First-principles data

SCAN gives Ag$_{4}$Cu$_{5}$O$_{10}$ in P$\bar{1}$ a magnetic moment of 0.00 μB/atom. r²SCAN predicts that Lu$_{3}$Co$_{13}$B$_{2}$ in Cmmm (remark: the magnetic order is undecided) has a magnetic moment of 0.00 μB/atom. r2SCAN+rVV10 gives ZnGaPO in P2$_{1}$/c a magnetic moment of 0.00 μB/atom. r2SCAN+rVV10 predicts that FeIn2Se3S in P41 has a magnetic moment of 0.00 μB/atom.